Simulation summary

Crystal; Symmetry; Case; Functional; Remark; Result
3R-S2Ta; -; +1% biaxial strain in the (0001) plane, other dimensions held; DFT (LDA); -; "density of electronic states g(E) within roughly 0.2 eV on either side of the Fermi level 0.787 states/eV per atom; average Fermi velocity 2.767 10⁵ m/s; strain energy 3.268 meV atom⁻¹; mean in-plane stress (negative in compression) 2.753 GPa"
Ru3SnZn2; #164; -; DFT (PBEsol); -; density of electronic states g(E) within roughly 0.2 eV on either side of the Fermi level 1.268 states/eV per atom
AlCrHf4N2; #187; -; r2SCAN-L; doubtful; density of electronic states g(E) within roughly 0.2 eV on either side of the Fermi level 1.077 states/eV per atom
Au2TiZn; #123; on the lattice of TiAu2Al; LDA (VWN); -; "density of electronic states g(E) within roughly 0.2 eV on either side of the Fermi level 0.883 states/eV per atom; average Fermi velocity 4.199 10⁵ m/s; maximum spin magnetic moment on a single atom 0.000 μ_B"
AlCu2; #139; on the lattice of Ni2Al; DFT (PBEsol); -; "density of electronic states g(E) within roughly 0.2 eV on either side of the Fermi level 0.232 states/eV per atom; average Fermi velocity 11.07 10⁵ m/s; elastic tensor component C11 256.4 GPa; elastic tensor component C12 193.5 GPa; elastic tensor component C13 209.4 GPa; elastic tensor component C33 191.8 GPa"
AgMoRu5W; #38; -; WC; doubtful: the average over energy may be far from the value at the Fermi level itself, and can even change the other way; density of electronic states g(E) within roughly 0.2 eV on either side of the Fermi level 0.816 states/eV per atom
Au6MnTa; #12; -; DFT (r2SCAN); -; "density of electronic states g(E) within roughly 0.2 eV on either side of the Fermi level 0.399 states/eV per atom; spin polarization ratio near the Fermi energy -12.92 %; VRH shear modulus G 38.95 GPa; VRH-averaged elastic modulus E 108.3 GPa; maximum spin magnetic moment on a single atom 4.417 μ_B; Poisson's ratio ν_H in the Hill approximation 0.390"
RuPd5; C2/m; +1.6% uniaxial strain along [100]; DFT (r2SCAN); -; "density of electronic states g(E) within roughly 0.2 eV on either side of the Fermi level 1.556 states/eV per atom; strain energy 2.349 meV atom⁻¹; uniaxial stress σ (positive in tension) 3.152 GPa"
ordered TiSbTe0.5Se0.5; #44; at 0.5 GPa; TASK; -; density of electronic states g(E) within roughly 0.2 eV on either side of the Fermi level 0.181 states/eV per atom
Ag3Gd3GeSi2; #189; -; PBEsol+U; -; "density of electronic states g(E) within roughly 0.2 eV on either side of the Fermi level 0.177 states/eV per atom; spin polarization ratio near the Fermi energy -5.97 %; maximum spin magnetic moment on a single atom 6.903 μ_B"
S2Se2Sn2Te2V; #12; -; DFT (LDA); -; "density of electronic states g(E) within roughly 0.2 eV on either side of the Fermi level 0.542 states/eV per atom; spin polarization ratio near the Fermi energy 36.14 %; maximum spin magnetic moment on a single atom 0.986 μ_B"
Nb2S4Se2W; #156; -; GFN1-xTB (tight binding); doubtful: it relaxed to a cell whose proportions differ from the given one's by over 8%; density of electronic states g(E) within roughly 0.2 eV on either side of the Fermi level 1.004 states/eV per atom
BRh6Sc2; #225; -; DFT (r2SCAN); -; density of electronic states g(E) within roughly 0.2 eV on either side of the Fermi level 0.604 states/eV per atom
RhSn2; #225; -; DFT (r2SCAN); -; "density of electronic states g(E) within roughly 0.2 eV on either side of the Fermi level 0.372 states/eV per atom; average Fermi velocity 8.635 10⁵ m/s; VRH shear modulus G 34.12 GPa; VRH-averaged elastic modulus E 93.06 GPa; elastic tensor component C11 163.3 GPa; elastic tensor component C12 89.00 GPa"
Li2MoNaO4; #121; on the lattice of NaLi2CrO4; DFT (PBEsol); -; "density of electronic states g(E) within roughly 0.2 eV on either side of the Fermi level 0.558 states/eV per atom; spin polarization ratio near the Fermi energy 99.61 %; maximum spin magnetic moment on a single atom 0.738 μ_B"
HfMoS3Te; #156; -; DFT (LDA); -; density of electronic states g(E) within roughly 0.2 eV on either side of the Fermi level 0.432 states/eV per atom
MoCoNi2Si5; Imm2; -; DFT (PBEsol); -; density of electronic states g(E) within roughly 0.2 eV on either side of the Fermi level 0.555 states/eV per atom
AgCa2Pt4Sb3; #115; -; DFT (PBEsol); doubtful; density of electronic states g(E) within roughly 0.2 eV on either side of the Fermi level 0.419 states/eV per atom
CuIrNi5Pd; #71; -; DFT (r2SCAN); -; "density of electronic states g(E) within roughly 0.2 eV on either side of the Fermi level 1.058 states/eV per atom; spin polarization ratio near the Fermi energy -50.36 %; maximum spin magnetic moment on a single atom 0.756 μ_B"
HfSe6SnZr; #156; -; DFT (r2SCAN); -; density of electronic states g(E) within roughly 0.2 eV on either side of the Fermi level 0.344 states/eV per atom
Hf2MnOs3; #166; on the lattice of Hf2MnFe3; DFT (PBEsol); -; density of electronic states g(E) within roughly 0.2 eV on either side of the Fermi level 0.770 states/eV per atom
Co3Mn3Ni2; #71; +3% biaxial strain in the (100) plane, other dimensions held; HSE12s; -; "density of electronic states g(E) within roughly 0.2 eV on either side of the Fermi level 0.571 states/eV per atom; spin polarization ratio near the Fermi energy -62.60 %; maximum spin magnetic moment on a single atom 3.947 μ_B"
infinite-layer CaFeO2; #123; -; DFT (PBEsol); -; "density of electronic states g(E) within roughly 0.2 eV on either side of the Fermi level 0.456 states/eV per atom; average Fermi velocity 3.769 10⁵ m/s; spin polarization ratio near the Fermi energy -56.82 %; maximum spin magnetic moment on a single atom 2.558 μ_B"
AuCuO2Sb2Se2; #115; -; TM; -; density of electronic states g(E) within roughly 0.2 eV on either side of the Fermi level 0.041 states/eV per atom
ordered Hf0.25Ti0.75Si; #47; -3% uniaxial strain along [100]; LDA (VWN); -; density of electronic states g(E) within roughly 0.2 eV on either side of the Fermi level 0.591 states/eV per atom
Hg5Se4Te; Immm; on the lattice of Sn5Se4Te; vdW-DF2; doubtful; density of electronic states g(E) within roughly 0.2 eV on either side of the Fermi level 0.737 states/eV per atom
AlB2; #191; +2% uniaxial strain along [1-100]; GW (G₀W₀@PBEsol); -; density of electronic states g(E) within roughly 0.2 eV on either side of the Fermi level 0.117 states/eV per atom
Cu3Ga5Ru; #119; at 20 GPa; WC; doubtful; density of electronic states g(E) within roughly 0.2 eV on either side of the Fermi level 0.383 states/eV per atom
SZr; #129; +2% uniaxial strain along [100], other dimensions held; DFT (PBEsol); -; "density of electronic states g(E) within roughly 0.2 eV on either side of the Fermi level 0.664 states/eV per atom; average Fermi velocity 5.073 10⁵ m/s; strain energy 4.355 meV atom⁻¹; uniaxial stress σ (positive in tension) 4.068 GPa"
Al6CuNi3; #156; +2.25% shear strain between [1-100] and [0001]; hybrid DFT (HSE06); -; density of electronic states g(E) within roughly 0.2 eV on either side of the Fermi level 0.180 states/eV per atom
Sc4ZrN5; I4/m; -; hybrid DFT (HSE06); -; density of electronic states g(E) within roughly 0.2 eV on either side of the Fermi level 0.123 states/eV per atom
ZrCo4Cu; F-43m; spins parallel; DFT (PBEsol); -; "density of electronic states g(E) within roughly 0.2 eV on either side of the Fermi level 1.373 states/eV per atom; spin polarization ratio near the Fermi energy -65.39 %; maximum spin magnetic moment on a single atom 1.158 μ_B"